DFT results

Q: What does HSE give for tetragonal Ge2 O7 Sr3 [No. 139]?
A: The mean atomic volume is 12.1 A^3/atom.